We ran DFT (r2SCAN) on AuRuTa (I4mm, #107) and found that its distance between the nearest tantalum and ruthenium atoms is 2.64 Å and its distance between the nearest ruthenium and gold atoms is 2.82 Å.